Computed values

Mg2Fe2Se5 (C2/m) by DFT (r2SCAN) -> cell volume per atom 21.5 A^3/atom
Ca3CTe (I4/mmm, no. 139) by DFT (r2SCAN) -> cell volume per atom 28.9 A^3/atom
AlTi2N3 (I4/mmm, no. 139) by DFT (r2SCAN) -> cell volume per atom 9.1 A^3/atom
CuSn2O3 (P21/c, no. 14) by r²SCAN+rVV10 -> cell volume per atom 14.1 A^3/atom
TaIr12In3B2 (R3m, no. 160) by DFT (r2SCAN) -> cell volume per atom 14.5 A^3/atom
NaMnOF2 (Cmcm, no. 63) by r²SCAN+U -> cell volume per atom 12.0 A^3/atom
TaOsIr (Pnma) by DFT (r2SCAN) -> cell volume per atom 15.3 A^3/atom
Co2Ru5 (Cmcm, no. 63) by DFT (r2SCAN) -> cell volume per atom 12.8 A^3/atom
Y3B2 (Pmma, no. 51) by DFT (r2SCAN) -> cell volume per atom 20.9 A^3/atom
TiTa4B6 (Cmmm, no. 65) by DFT (r2SCAN) -> cell volume per atom 10.5 A^3/atom
Rh2GeS5 (P-1) by DFT (r2SCAN) -> cell volume per atom 18.3 A^3/atom
Cu3AlO6 (Pmma) by DFT (r2SCAN) -> cell volume per atom 9.6 A^3/atom